When monoclinic YBO<sub>3</sub> is calculated with r2SCAN meta-GGA, the formation enthalpy is -3.38 eV atom⁻¹.

We ran HSE06 hybrid DFT on K<sub>2</sub>PtS<sub>2</sub> [No. 71] and found that its calculated band gap E<sub>g</sub> is 2.38 eV.